DFT results

amorphous SiO2 with 4.1 OH/nm², reaction O-H* + Mo(NtBu)2(NMe2)2 → O-Mo(NtBu)2(NMe2)* + HNMe2 (Mo(NtBu)2(NMe2)2 = bis(tert-butylimido)bis(dimethylamido)molybdenum) at a full inhibitor layer of acetic acid (bound by AcOH + OH* → C2H3O2* + H2O; 3.4 per nm²), less one molecule per cell,, supercell area of 1.45 nm²
functional: r2SCAN+rVV10
remark: an unconfirmed saddle; one patch of a glass that a learned potential made; the slab has a lower form
QTAIM charge of the reacting O atom at the transition state: -1.55 e
QTAIM charge of the reacting H atom at the transition state: 0.58 e
QTAIM charge of the reacting Mo atom at the transition state: 2.25 e
QTAIM charge of the reacting N atom at the transition state: -1.19 e